Simulation summary

We ran AM05 on Sr4YSc7O16 in Pm, no. 6 (remark: doubtful: it includes the strain energy of another functional's geometry) and found that its formation energy referenced to the Pnma phases of SrY2O4 and SrSc2O4 is 10.19 meV atom⁻¹.